First-principles data

rev-vdW-DF2//r2SCAN+rVV10 predicts that the removal of one surface atom as SiI(g) on Si(100)-(2×1), with one H on each dimer atom, after replacing 1.7 H per nm² by I (1.18 nm² cell) (remark: not checked against measurements; an upper bound) has a removal energy (at the easiest site found, with any ligands taken from the surface) of 5.98 eV.